compound, system, method, remark, shortest bond length Si-N [Å], longest bond length Si-N [Å], bond length Si-Si (to the adsorbate) [Å]
β-Si3N4 (0001) facet functionalized with NH2 at 6.0/nm² and NH at 6.0/nm², "surface Si atom (bonded to 3 N, and to Si of the adsorbate; 1.4 Å below the adsorbate-free surface's top heavy atom) beside reacted SiF2 (turned into F2H2NSi (with NH2 from the slab, on Si)), coverage 0.67 per nm²", r²SCAN+rVV10, other products may be lower, 1.71, 1.73, 2.33